Computed values

A Ga atom (neighbours O at 1.80, 1.88 and 1.92 Å; H at 1.63 Å; nearest metal In at 2.97 Å; 1.63 Å from the defect) at interstitial H (charge -1; as H on metal; nearest metals Ga at 1.6 Å, In at 2.0 Å, Zn at 3.0 Å, Ga at 3.1 Å and In at 3.5 Å) in amorphous multicomponent oxide with In, Ga and Zn cations in a mole ratio of 2:3:1 was studied in r2SCAN ΔSCF (remark: not checked against measurements; a learned potential made the glass; usually not the lowest form at this charge; includes a lasting rearrangement of the glass; without the cell's charged background, about 0.2 eV higher per unit of positive charge), where its Ga 2p binding energy relative to the average for gallium in the defect-free film equals -0.45 eV. A Ga atom (bonded to 3 N at 1.87 to 1.88 Å and 1 H at 1.93 Å; bonded to the added H; 3.3 Å into the GaN from the interface at the N face (000-1) of GaN) at interstitial H (charge +1; 5.2 Å into the GaN from the interface at the N face (000-1) of GaN) in a stack of Si3N4 on the polar faces of GaN was studied in HSE06 ΔSCF (remark: atoms' shifts narrowly missed their lab check; one small model of the interface), where its Ga 2p CLS vs. the same atom with the defect absent equals 1.35 eV.